First-principles data

crystal  symmetry  method  formation energy from the elements [eV per atom]  experiment
monoclinic Ba(N3)2  #11  LDA  -0.47  formation enthalpy -0.033 eV/atom (298.15 K)
orthorhombic CuGeO3  -  HSEsol  -1.37  -